With DFT-LDA, we obtain for CoNi3Cu2 (space group #156) (remark: doubtful: it includes the strain energy of another functional's geometry) an E_f of 0.02 eV atom⁻¹.

Calculations on MgZnS2 (space group R-3m) with GGA-PBEsol yield an E_f of -0.86 eV atom⁻¹.

With GGA-PBEsol, we obtain for Ag5Cu (space group P-3m1) an E_f of 0.05 eV atom⁻¹.

With GGA-PBEsol, we obtain for Pt5PdGe2Si (space group Amm2) an E_f of -0.54 eV atom⁻¹.

Calculations on V2Nb5 (space group #166) with HSE06 hybrid DFT yield an E_f of 0.06 eV atom⁻¹.

With r2SCAN+D3(BJ), we obtain for TiSn3S6Te2 (space group #156) an E_f of -0.66 eV atom⁻¹.

With HSE06 hybrid DFT, we obtain for W2Ru3Ag3 (space group #38) an E_f of 0.50 eV atom⁻¹.

With HSE06 hybrid DFT, we obtain for Ba2AlNbO6 (barium aluminum niobate) (space group #225) an E_f of -3.03 eV atom⁻¹.

Calculations on YPdGe2 (space group #166) with rSCAN (remark: doubtful: it includes the strain energy of another functional's geometry) yield an E_f of -0.75 eV atom⁻¹.

Calculations on SrNiSn2Ge (space group #107) with HSE06 hybrid DFT yield an E_f of -0.45 eV atom⁻¹.

Calculations on AuSbSn (space group #129) with r2SCAN+SOC yield an E_f of 0.14 eV atom⁻¹.

Calculations on ordered Ba0.25Ca0.75Se (space group #65) with GGA-PBEsol yield an E_f of -2.01 eV atom⁻¹.

Calculations on Cd5Hg3Se4Te4 (space group #160) with BEEF-vdW (remark: doubtful: it includes the strain energy of another functional's geometry) yield an E_f of -0.30 eV atom⁻¹.

Calculations on Cu2CdGeSe2S2 (space group #1) with HSE06 hybrid DFT yield an E_f of -0.49 eV atom⁻¹.

Calculations on Cs4Au2SbP (space group #38) with PBEsol+D3(BJ) yield an E_f of -0.48 eV atom⁻¹.

With DFT-LDA, we obtain for TaInSeCl4 (space group #5) an E_f of -1.30 eV atom⁻¹.